Simulation summary

When an O atom (bonded to 1 In and 2 Ga; 3.10 Å from the defect) at an O vacancy holding one H (charge +1; as H on metal; the missing O was bonded to 3 In and 1 Zn; nearest metals Zn at 2.0 Å, In at 2.0 Å, In at 2.7 Å, In at 3.1 Å and Ga at 3.3 Å) in amorphous InGaZnO4 (cooled at 3 K/ps) is calculated with HSE06 on r²SCAN geometries (remark: such values missed their lab check; a learned potential made the glass), the ¹⁷O quadrupolar coupling constant C_Q is 4.42 MHz.

When an O atom (bonded to 2 Ga and 1 Zn; 2.67 Å from the defect) at an O vacancy holding one H (charge -1; as H on metal; the missing O was bonded to 1 In and 2 Ga; nearest metals Ga at 1.8 Å, Ga at 1.8 Å, In at 2.1 Å, Ga at 3.6 Å and Ga at 3.6 Å) in amorphous 2:3:1 indium-gallium-zinc oxide is calculated with LAK on r²SCAN geometries (remark: such values missed their lab check; a learned potential made the glass; it may ionize in a larger cell; metals trap two of the electrons, and in HSE06 such forms are almost never as stable as charge +1), the ¹⁷O quadrupolar coupling constant C_Q is 5.37 MHz.

We ran r2SCAN on an O atom (bonded to 2 Ga and 1 Zn; 3.30 Å from the defect) at an O vacancy (charge 0; the missing O was bonded to 3 Ga; nearest metals Ga at 1.5 Å, Ga at 1.7 Å, Ga at 2.6 Å, Ga at 3.4 Å and Zn at 3.4 Å) in amorphous 1:2:1 indium-gallium-zinc oxide (remark: such values missed their lab check; a learned potential made the glass) and found that its ¹⁷O quadrupolar coupling constant C_Q is 3.31 MHz and its η (EFG) is 0.50.

When an O atom (bonded to 1 In, 1 Ga and 2 Zn; 3.35 Å from the defect) at an O vacancy holding two H (charge +2; as one H on metal and a hydroxyl; the missing O was bonded to 1 In, 1 Ga and 1 Zn; nearest metals Ga at 1.8 Å, Zn at 2.1 Å, In at 2.1 Å, Ga at 3.0 Å and Zn at 3.6 Å) in amorphous 2:1:1 indium-gallium-zinc oxide is calculated with r2SCAN (remark: such values missed their lab check; a learned potential made the glass; includes a lasting rearrangement of the glass), the ¹⁷O quadrupolar coupling constant C_Q is 1.70 MHz and the η (EFG) is 0.65.